Calculations on Nb on W's site in Sr2MgWO6 [I4/m] with r2SCAN with HSE06 band edges yield a free-to-bound emission linewidth at 300 K (electron capture in charge state 0) of 0.65 eV. Calculations on a Hf antisite on the Ca site in Ca2Al2Hf2O9 [Pbcn] with r2SCAN with HSE06 band edges yield an emission FWHM at 300 K for hole capture in charge state +1 of 0.65 eV. Calculations on Se replacing I in rhombohedral BiI3 with r2SCAN+rVV10 with HSE06 band edges yield a free-to-bound emission linewidth at 300 K (electron capture in charge state 0) of 0.42 eV. Calculations on Si on Mg's site in MgSiAsP [Cc] with r2SCAN with HSE06 band edges yield an emission FWHM at 300 K for hole capture in charge state +1 of 0.35 eV. Calculations on Cl replacing S in RuPS [P21/c] with r2SCAN with HSE06 band edges yield an emission FWHM at 300 K for hole capture in charge state 0 of 0.25 eV. Calculations on the Be vacancy in Cd3BeS4 [I-42m] with r2SCAN with HSE06 band edges (remark: further charges may be stable) yield a free-to-bound emission linewidth at 300 K (electron capture in charge state -1) of 0.35 eV. With r2SCAN+rVV10 with HSE06 band edges, we obtain for the O vacancy in Sn(IO3)4 [P-1] (Wyckoff 2i, at 0.27 0.14 0.55 in direct coordinates) (remark: further charges may be stable) a free-to-bound emission linewidth at 300 K (electron capture in charge state +2) of 0.65 eV. With r2SCAN with HSE06 band edges, we obtain for Ca replacing La in La3MgAlS7 [P63] a free-to-bound emission linewidth at 300 K (electron capture in charge state 0) of 0.44 eV. With r2SCAN with HSE06 band edges, we obtain for the N vacancy in ZnAl2GeN4 [I-42m] an emission FWHM at 300 K for hole capture in charge state 0 of 0.54 eV. With r2SCAN with HSE06 band edges, we obtain for Mn on Sb's site in Sr2YSbO6 [P21/c] an emission FWHM at 300 K for hole capture in charge state -2 of 0.73 eV. With r2SCAN+rVV10 with HSE06 band edges, we obtain for Sb on Te's site in Na14Mg2Te9 [P-3] (site 6g at 0.05 0.69 0.66) an emission FWHM at 300 K for hole capture in charge state -1 of 0.37 eV. With r2SCAN with HSE06 band edges, we obtain for an O self-interstitial in Nb2P4O15 [P21] (remark: further charges may be stable) a free-to-bound emission linewidth at 300 K (electron capture in charge state +1) of 0.90 eV. With r2SCAN with HSE06 band edges, we obtain for a Li self-interstitial in beta-Li3TaO4 an emission FWHM at 300 K for hole capture in charge state 0 of 0.77 eV. Calculations on an O self-interstitial in Mg4Sb2O9 [P-3c1] with r2SCAN with HSE06 band edges yield an emission FWHM at 300 K for hole capture in charge state -2 of 0.70 eV. With r2SCAN with HSE06 band edges, we obtain for a vanadium antisite on the Ta site in Ta9VO25 [I-4] (8g (0.12, 0.68, 1.0)) an emission FWHM at 300 K for hole capture in charge state -1 of 0.67 eV. Calculations on Sb replacing Ge in Ge2ON2 [Cmc21] with r2SCAN with HSE06 band edges yield an emission FWHM at 300 K for hole capture in charge state 0 of 0.72 eV.